Computed values

DFT (PBEsol) predicts that 4H-GeC (P63mc) has a hole mass (harmonic mean over directions) of 0.457 m_e.